DFT results

the reaction MoO(OH)* + H* → MoO* + H2O* on Mo/N-terminated β-Mo2N(001); r²SCAN+rVV10//rev-vdW-DF2 (remark: this method puts whole depositions too far uphill); reaction energy with each species adsorbed separately: 2.15 eV
Ce-doped m-Hf0.5Zr0.5O2 (P21/c), 12.5 cat% Ce, clamped to the polar phase's (001) plane at +2% biaxial strain, in its own lowest orientation, one quasi-random Hf14Zr14Ce4O64 cell; r²SCAN+rVV10 (remark: not checked against measurements); orientationally averaged static dielectric constant, clamped cell: 20.5; clamped static ε⊥ with the long axis and the twofold axis in-plane: 23.0; average ion-clamped dielectric constant ε∞: 4.95; smallest principal component of the clamped static dielectric tensor: 17.8; intermediate principal clamped static permittivity ε^S: 20.5; largest principal static εr at constant strain: 23.0
clean Si-Co-Si trilayer-terminated CoSi2(111) with adsorbed TiF4, coverage 0.91 per nm², intact; r²SCAN+rVV10; net QTAIM charge of the adsorbate: -0.86 e; ΔΦ: 0.09 eV
quartz (SiO2) (P3221, No. 154), B_Si–B_Si pair, charge -1, C1 symmetry; RPBE at r²SCAN's lattice; ⟨d(B–O)⟩ (3 neighbors, defect B with the smaller minimum B–O distance): 1.463 angstrom; avg. B–O separation (3 O neighbours, B of the defect more distant from its closest O): 1.465 angstrom
the reaction 3 Ir(CH2CHCH2)3(g) + 5/3 Si3H8(g) → Ir3Si5(s) + 9 CH3CHCH2(g) + 13/6 H2(g); optB88-vdW//rev-vdW-DF2 (remark: this method missed its lab check, putting depositions too far uphill); ZPE-uncorrected reaction energy (electronic energies only): -12.35 eV; Gibbs free energy of reaction at 200 °C and 1 bar partial pressure of each gas: -16.74 eV; Gibbs free energy of reaction at 300 °C and 1 bar partial pressure of each gas: -17.72 eV; Gibbs free energy of reaction at 400 °C and 1 bar partial pressure of each gas: -18.68 eV
4H-SiC, Mg_Si defect, in its lowest form at each charge; DFT-HSE06 (remark: not checked against measurements); lowest principal value of the elastic dipole tensor for q = -2, EF = E_VBM (positive = expansive): 9.7 eV; intermediate principal value of the elastic dipole tensor (positive = expansive) for charge state -2, Fermi level at the VBM: 9.7 eV; largest elastic dipole eigenvalue at charge -2, Fermi energy at the valence-band maximum (positive if the lattice expands): 15.8 eV
gaseous W(O)H, name: hydridooxotungsten; PBE0-D3(BJ)//ωB97X-D3(BJ) (remark: the doublet is spin-contaminated, so the true gap may differ much); electronic spin-state splitting E_doublet − E_quartet: 0.39 eV
orthorhombic NiSi (Pnma, No. 62), MnP-type structure, axes b < a < c, in tension along [011], other stresses relaxed; DFT-r2SCAN (remark: the structure may change to another form before the highest stress); ΔV/V0 at 15% tensile strain: 5.4 %; ΔV/V0 at 17.5% tensile strain: 6.3 %; ΔV/V0 at 18.8% tensile strain: 6.7 %; ΔV/V0 at 19.4% tensile strain: 6.8 %
amorphous oxide with a metal composition of In:Ga:Zn = 10:1:1, In atom (bonded to 6 O; to 5 O without the defect; 2.68 Å from the defect) at interstitial H (charge -1; as a hydroxyl; nearest metals Zn at 2.5 Å, In at 2.6 Å, In at 2.7 Å, In at 3.4 Å and In at 3.6 Å); DFT-r2SCAN (remark: not checked against measurements; a learned potential made the glass; it may ionize in a larger cell; metals trap two of the electrons, and in HSE06 such forms are almost never as stable as charge +1; includes a lasting rearrangement of the glass; without the cell's charged background, about 0.2 eV higher per unit of positive charge; with the core hole its sign may differ); initial-state indium 1s core-electron binding energy minus its mean value in the film without defects: 0.12 eV; initial-state In 1s core-level shift (CLS) from the same atom's binding energy in the pristine structure: 0.28 eV
hydroxylated wurtzite ZnO(0001), with 5.6 bridging OH per nm², reaction O-H* + ZnMe2 → O-ZnMe* + CH4 (first ligand exchange), 1.08 nm² cell; ωB97M-V//r²SCAN+rVV10 (remark: not checked against measurements; the polar slab has an unscreened field); adsorption energy before reaction (negative if bound): -1.01 eV; E_rxn (separated products vs. separated reactants): -1.20 eV; energy of the adsorbed products relative to the separated reactants, before desorption: -1.45 eV; E_des of the gaseous product: 0.25 eV
TiN(111), with a full layer of O in the places of the next N, and H on one O in three, reaction O-H* + MoOCl4 → O-MoOCl3* + HCl, 0.93 nm² cell; r²SCAN+rVV10 (remark: this method missed its lab check on barriers; a lower path may exist; includes a rearrangement of the surface); barrier height measured from the adsorbed state: 0.62 eV
isolated neutral F–Sn atom pair, lowest electronic state found, positive if the Sn end is positive; scalar-relativistic r²SCAN; electric dipole moment at an internuclear distance of 0.5 Å: 1.78 D; electric dipole moment at an internuclear distance of 0.6 Å: -0.83 D; electric dipole moment at an internuclear distance of 0.7 Å: -1.24 D; electric dipole moment at an internuclear distance of 0.8 Å: -1.69 D; electric dipole moment at an internuclear distance of 0.9 Å: -4.12 D; electric dipole moment at an internuclear distance of 1 Å: -2.90 D
an O vacancy with added N near the interface of amorphous HfO2 on amorphous InGa3Zn2O8, 0.7 Å into the amorphous InGa3Zn2O8 from interface 1; DFT-r2SCAN (remark: one site in one model; one charge is only metastable; the glass itself may hold the carrier; includes a wider rearrangement of the stack; the same calculation in HSE06 missed its lab check); Et − Ev (+2/+1), a-InGa3Zn2O8: 1.86 eV; Et − Ev (+1/0), a-InGa3Zn2O8: 1.99 eV; Et − Ev (+1/-1), a-InGa3Zn2O8: 1.80 eV
Al(CH3)3 adsorbed on Al/Ni-terminated NiAl(110) precovered with 8.5 CO per nm², 0.94 nm² cell; rev-vdW-DF2 (remark: this method missed its lab check on clean surfaces; it may split as it lands; it binds differently on the clean surface); ΔE_ads relative to the clean surface (positive = weaker adsorption): 0.52 eV
aqueous equilibrium [AsO2(OH)2]⁻ + C3H4O4 ⇌ [As(C3H2O4)(OH)4]⁻, ligand, in any protonation state: malonate; PBE0-D3(BJ)/SMD//B3LYP-D4 with no outer waters (remark: not checked against measurements, and ωB97M-V/SMD's mean absolute error on binding constants is 8.1 log units); log K at 25 °C: -2.1
B3-type ZnO with Sr at 25% cation-site occupancy, stress-free, one quasi-random Zn36Sr12O48 cell; HSE06 on r²SCAN+rVV10 geometries (remark: not checked against measurements); ΔE relative to wurtzite: 52.3 meV per formula unit